DFT results

r2SCAN+rVV10 predicts that TlAlBr$_4$ in P2/c has a hole mass (at 18° from [101]) of 2.0 m_e, a hole mass (along b) of 4.0 m_e and a hole mass (at 6° from [10−1]) of 13 m_e.
HSE gives HfTiN2 in P63/mmc a calculated band gap with spin-orbit coupling of 0.00 eV.
r²SCAN gives AuTi4N2S in P-6m2 a colour CIELAB (L*) of 79, a colour CIELAB (a*) of 0.00, a colour CIELAB (b*) of 4 and a colour CIELAB (C*) of 4.
r²SCAN gives ordered CaIn$_{2.5}$Ga$_{0.5}$ in I4/mmm a formation energy of -0.4 eV per atom.